HfO2 [Pca21], Ti on Hf's site next to interstitial O, in its lowest form at each charge / DD-r2SCAN (remark: not checked against measurements) / relaxation volume for q = -2, EF at the VBM 5.4 Å³ / relaxation volume in charge state -2 with the Fermi level at the conduction band minimum 1.7 Å³ / dΔE_f/dε for (001) in-plane biaxial strain (positive in tension), q = -2, εF = 0 at the VBM 35 meV/% / dE^f/dε under [100] uniaxial tension, charge state -2, EF = EV 48 meV/%
monoclinic ZrO2 [P2_1/c], vacancy on the O sublattice complexed with a substitutional S impurity at the O site, at the lowest point of the migration energy curve / DFT-HSE06 (remark: a rival form or path lies close; not checked against measurements) / relaxation volume for q = +2, EF at the VBM 8.5 Å³ / relaxation volume in charge state +2 with the Fermi level at the conduction band minimum 7.3 Å³
Ir, interstitial C atom, at the lowest point of the migration energy curve / DFT-r2SCAN (remark: the same calculation in PBEsol missed its lab check) / defect relaxation volume 8.2 Å³
CoAl [Pm-3m], C trapped at a vacancy of Co, C next to 1 Co and 4 Al / DFT-r2SCAN (remark: run without spin, though r2SCAN would give the crystal moments; rough, from a coarse k-mesh) / defect relaxation volume 2.4 Å³
4H-SiC [P63mc], Be on Si's site, in its lowest form at each charge / DFT-HSE06 (remark: the spin is unsure; not checked against measurements) / relaxation volume ΔV_rel of the 0 charge state -0.4 Å³ / formation energy sensitivity to equibiaxial tensile strain in the (001) plane for the defect with charge 0, ∂E_form/∂ε 55 meV/% / dE_f/dε for uniaxial stress ∥ [100] (ε > 0 in tension, q = 0, min. over orientations) 13 meV/% / strain sensitivity of the defect formation energy under [100] uniaxial tensile stress, signed maximum over orientations (q = 0) 26 meV/%
zinc-blende GaAs [F-43m], interstitial H, in its lowest form at each charge / DFT-HSE06 / relaxation volume for q = +1, EF at the VBM 13.1 Å³ / relaxation volume in charge state +1 with the Fermi level at the conduction band minimum 32.0 Å³ / dΔE_f/dε for (001) in-plane biaxial strain (positive in tension), q = +1, εF = 0 at the VBM -68 meV/% / dE_f/dε for uniaxial stress ∥ [110] (ε > 0 in tension, q = +1, EF = E_VBM, min. over orientations) -47 meV/% / max. dE_f/dε over orientations (uniaxial stress ∥ [110], tensile ε > 0, q = +1, EF = E_VBM) -20 meV/%
zinc-blende AlAs [F-43m], C on As's site next to O on As's site, in its lowest form at each charge / DD-r2SCAN (remark: the pair may not be bound; not checked against measurements) / relaxation volume for q = -2, EF at the VBM -50.9 Å³ / relaxation volume in charge state -2 with the Fermi level at the conduction band minimum -45.0 Å³ / minimum dE_f/dε over defect orientations for biaxial tensile strain in the (001) plane, q = -2, EF at the VBM 199 meV/% / largest (most positive) strain derivative of the formation energy among defect orientations, (001) biaxial tension, charge state -2, Fermi level at the valence band maximum 380 meV/% / dE_f/dε for uniaxial stress ∥ [110] (ε > 0 in tension, q = -2, EF = E_VBM, min. over orientations) 47 meV/% / max. dE_f/dε over orientations (uniaxial stress ∥ [110], tensile ε > 0, q = -2, EF = E_VBM) 190 meV/%
cubic Sc2O3 [Ia-3], interstitial H atom complexed with an interstitial H atom, lowest-energy configuration for each charge state / DFT-HSE06 (remark: not checked against measurements) / relaxation volume ΔV_rel of the 0 charge state 4.2 Å³ / (dE_f/dε_∥)_min over orientations, (001) biaxial strain, tension positive, q = 0 -63 meV/% / upper bound over defect orientations of the formation energy change per unit tensile biaxial strain in the (001) plane, defect charge 0 -40 meV/% / dE_f/dε for uniaxial stress ∥ [110] (ε > 0 in tension, q = 0, min. over orientations) -33 meV/% / strain sensitivity of the defect formation energy under [110] uniaxial tensile stress, signed maximum over orientations (q = 0) 2 meV/%
zinc blende SiGe [F-43m], interstitial H atom complexed with a substitutional P impurity at the Ge site, ordered phase of the alloy, minimum-energy defect configuration at each q / DD-r2SCAN (remark: not checked against measurements) / relaxation volume ΔV_rel of the 0 charge state 0.0 Å³ / formation energy sensitivity to equibiaxial tensile strain in the (001) plane for the defect with charge 0, ∂E_form/∂ε 0 meV/% / dE_f/dε for uniaxial stress ∥ [110] (ε > 0 in tension, q = 0, min. over orientations) -16 meV/% / strain sensitivity of the defect formation energy under [110] uniaxial tensile stress, signed maximum over orientations (q = 0) 16 meV/%
Cu [Fm-3m], S on Cu's site / DFT-r2SCAN / relaxation volume in a 216-site supercell 3.7 Å³ / d_min(defect–Cu) 2.56 Å / Bader charge of the S defect atom -0.75 e
wurtzite BeO, interstitial H atom complexed with a vacancy on the Be sublattice, lowest-energy configuration for each charge state / DD-r2SCAN (remark: not checked against measurements) / relaxation volume ΔV_rel of the 0 charge state 2.6 Å³ / formation energy sensitivity to equibiaxial tensile strain in the (001) plane for the defect with charge 0, ∂E_form/∂ε -79 meV/% / dE_f/dε for uniaxial stress ∥ [100] (ε > 0 in tension, q = 0, min. over orientations) -47 meV/% / strain sensitivity of the defect formation energy under [100] uniaxial tensile stress, signed maximum over orientations (q = 0) -22 meV/%
Si, interstitial F atom complexed with a substitutional In dopant, lowest-energy configuration for each charge state / DD-r2SCAN / relaxation volume ΔV_rel of the 0 charge state 23.2 Å³ / (dE_f/dε_∥)_min over orientations, (001) biaxial strain, tension positive, q = 0 -186 meV/% / upper bound over defect orientations of the formation energy change per unit tensile biaxial strain in the (001) plane, defect charge 0 -173 meV/% / dE_f/dε for uniaxial stress ∥ [110] (ε > 0 in tension, q = 0, min. over orientations) -122 meV/% / strain sensitivity of the defect formation energy under [110] uniaxial tensile stress, signed maximum over orientations (q = 0) -52 meV/%
monoclinic indium gallium zinc oxide (InGaZnO4) [P2/m], vacancy on the Ga sublattice complexed with a substitutional Hf impurity at the In site, cation-ordered phase, lowest-total-energy configuration at each defect charge / DD-r2SCAN (remark: not checked against measurements) / relaxation volume for q = -1, EF at the VBM 2.4 Å³ / relaxation volume in charge state -1 with the Fermi level at the conduction band minimum -1.2 Å³
alpha-quartz SiO2 [P3_221], interstitial H atom complexed with a substitutional F impurity at the O site, lowest-energy configuration for each charge state / DFT-HSE06 (remark: the pair may not be bound; not checked against measurements) / relaxation volume for q = +2, EF at the VBM -10.3 Å³ / relaxation volume in charge state +2 with the Fermi level at the conduction band minimum 23.4 Å³ / dΔE_f/dε for (001) in-plane biaxial strain (positive in tension), q = +2, εF = 0 at the VBM 35 meV/% / dE_f/dε for uniaxial stress ∥ [100] (ε > 0 in tension, q = +2, EF = E_VBM, min. over orientations) -3 meV/% / max. dE_f/dε over orientations (uniaxial stress ∥ [100], tensile ε > 0, q = +2, EF = E_VBM) 54 meV/%
orthorhombic rhodium silicide (RhSi) [Pnma], interstitial C atom / DFT-r2SCAN (remark: another form has nearly the same energy) / relaxation volume in a 192-site supercell 9.9 Å³ / d_min(defect–Si) 1.85 Å / Bader charge of the C defect atom -2.09 e
cubic BN [F-43m], substitutional Zn impurity at the B site, lowest-energy configuration for each charge state / DFT-HSE06 (remark: not checked against measurements) / relaxation volume for q = -1, EF at the VBM 9.9 Å³ / relaxation volume in charge state -1 with the Fermi level at the conduction band minimum 9.4 Å³ / dΔE_f/dε for (001) in-plane biaxial strain (positive in tension), q = -1, εF = 0 at the VBM -391 meV/% / dE^f/dε under [110] uniaxial tension, charge state -1, EF = EV -197 meV/%
wurtzite AlN [P63mc], Zr on Al's site, in its lowest form at each charge / DFT-r2SCAN (remark: not checked against measurements) / relaxation volume for q = -1, EF at the VBM 11.0 Å³ / relaxation volume in charge state -1 with the Fermi level at the conduction band minimum 4.3 Å³ / dΔE_f/dε for (001) in-plane biaxial strain (positive in tension), q = -1, εF = 0 at the VBM -401 meV/% / dE^f/dε under [100] uniaxial tension, charge state -1, EF = EV -143 meV/%
Ru, substitutional Y dopant / DFT-PBEsol (remark: this method missed its lab check) / defect relaxation volume 9.1 Å³ / rate of change of formation energy with (001) in-plane biaxial tensile strain -224 meV/% / ∂E_form/∂ε for [100] uniaxial loading with free lateral relaxation, tensile strain positive -82 meV/%
hexagonal La2O3 [P-3m1], substitutional N impurity at the O site, lowest-energy configuration for each charge state / DD-r2SCAN (remark: not checked against measurements) / relaxation volume ΔV_rel of the 0 charge state 3.6 Å³
cubic Y2O3 [Ia-3], oxygen divacancy, lowest-energy configuration for each charge state / DD-r2SCAN (remark: not checked against measurements) / relaxation volume for q = -1, EF at the VBM 4.4 Å³ / relaxation volume in charge state -1 with the Fermi level at the conduction band minimum -0.3 Å³
monoclinic hafnium zirconium oxide (HfZrO4) [Pc], substitutional C impurity at the O site complexed with a substitutional Al impurity at the Zr site, ordered phase of the alloy, minimum-energy defect configuration at each q / DFT-HSE06 (remark: not checked against measurements) / relaxation volume for q = +3, EF at the VBM 4.2 Å³ / relaxation volume in charge state +3 with the Fermi level at the conduction band minimum 9.5 Å³ / dΔE_f/dε for (001) in-plane biaxial strain (positive in tension), q = +3, εF = 0 at the VBM -120 meV/% / dE^f/dε under [100] uniaxial tension, charge state +3, EF = EV -72 meV/%
indium phosphide (InP), interstitial H atom complexed with a vacancy on the In sublattice, lowest-energy configuration for each charge state / DD-r2SCAN / relaxation volume for q = -2, EF at the VBM -13.2 Å³ / relaxation volume in charge state -2 with the Fermi level at the conduction band minimum -41.3 Å³ / dΔE_f/dε for (001) in-plane biaxial strain (positive in tension), q = -2, εF = 0 at the VBM 53 meV/% / dE_f/dε for uniaxial stress ∥ [110] (ε > 0 in tension, q = -2, EF = E_VBM, min. over orientations) 19 meV/% / max. dE_f/dε over orientations (uniaxial stress ∥ [110], tensile ε > 0, q = -2, EF = E_VBM) 34 meV/%
θ-CuAl2 [I4/mcm], Ge on Al's site / DFT-PBEsol (remark: not checked against measurements) / defect relaxation volume 0.9 Å³ / rate of change of formation energy with (001) in-plane biaxial tensile strain 16 meV/% / ∂E_form/∂ε for [100] uniaxial loading with free lateral relaxation, tensile strain positive 5 meV/%
cubic Ta [Im-3m], substitutional Cr dopant / DFT-r2SCAN (remark: it's magnetic in only some functionals) / relaxation volume in a 216-site supercell -4.3 Å³ / d_min(defect–Ta) 2.83 Å / Bader charge of the Cr defect atom -0.07 e / μ_Cr of the defect atom (local, > 0 if aligned with the cell moment) 2.43 μ_B